DFT (PBEsol) predicts that Na4AuIBrCl (P2/m) (+1.6% uniaxial strain along [001], other dimensions held) has a lowest zone-center optical phonon frequency (negative if imaginary) of 30.76 1/cm, a ⟨ε_∞⟩ of 3.755 and a n_avg (long-wavelength limit, mean over directions) of 1.938.

hybrid DFT (HSE06) predicts that PbRuTeO6 (P312) (+2% biaxial strain parallel to (0001), zero out-of-plane strain) has a lowest zone-center optical phonon frequency (negative if imaginary) of 54.59 1/cm.

rVV10 predicts that SnSeTe (P6_3mc) (lattice fixed to that of TiSeTe) has a lowest zone-center optical phonon frequency (negative if imaginary) of 11.77 1/cm.

DFT (r2SCAN) predicts that BeMg2ZnSeTe3 (Amm2) has a lowest zone-center optical phonon frequency (negative if imaginary) of 49.81 1/cm.

DFT (PBEsol) predicts that Cd2Sn2As2BiSb (C2) has a lowest zone-center optical phonon frequency (negative if imaginary) of 29.48 1/cm.

MACE-MPA-0 (machine-learned potential) gives BaPt3 (R-3m) ([11-20] axis strained uniaxially by -4.5%) a lowest zone-center optical phonon frequency (negative if imaginary) of 35.52 1/cm.

DFT (r2SCAN) predicts that ordered Cs0.5RbK0.5S (P-4m2) (+3.6% [100] uniaxial strain, lateral dimensions fixed) has a lowest zone-center optical phonon frequency (negative if imaginary) of 42.90 1/cm, a ⟨ε_∞⟩ of 3.030 and a n_avg (long-wavelength limit, mean over directions) of 1.741.

DFT (r2SCAN) gives Ni3AgAu2In6 (R-3) ((0001) in-plane biaxial strain of +1.5%) a lowest zone-center optical phonon frequency (negative if imaginary) of 59.63 1/cm.